DFT results

According to a learned potential, Reuss's bound at 300 K, on a structure that the potential relaxed and DFT didn't, Rh3In3Ge4 (Im-3m) has a MLIP-predicted bulk modulus (Reuss average) at 300 K of 116.7 GPa.